Co(Si) in zinc-blende Si0.5Ge0.5 in F-43m, No. 216 (an ordered alloy, charge -1, spin 1, about Cs symmetry, nucleus: Co with 4 Ge at 2.36 to 2.41 Å, part of the defect and with the most spin) was studied in DD-PBE0 on HSE06 geometries (remark: transition-metal guests' couplings missed their lab check; the orbital term is left out, and may be large), where its A_iso(⁵⁹Co) equals -54.5 MHz and its ⁵⁹Co dipolar hyperfine term A_dip (A_∥ = A_iso + 2A_dip) equals -30.9 MHz.
Within PBEsol on HSE06 geometries, Co on Ti's site in tetragonal SrTiO3 in I4/mcm (charge -2, spin 3/2, about Ci symmetry, nucleus: Co with 6 O at 2.05 Å, part of the defect and with the most spin) (remark: transition-metal guests' couplings missed their lab check; some of the distortion may be the host's own; the orbital term is left out, and may be large) is found to have an A_iso(⁵⁹Co) of -145 MHz and a ⁵⁹Co dipolar hyperfine term A_dip (A_∥ = A_iso + 2A_dip) of 35.4 MHz.